DFT results

crystal	space group	theory	result
monoclinic ScB3S6	P2/m	r2SCAN+rVV10	calculated energy band gap 1.1 eV
monoclinic K2VO(SeO4)2	Cc	r²SCAN	max. atomic moment 0.67 μ_B; saturation magnetization 0.00 T; E(lowest non-FM order) − E(FM) -1 meV per magnetic atom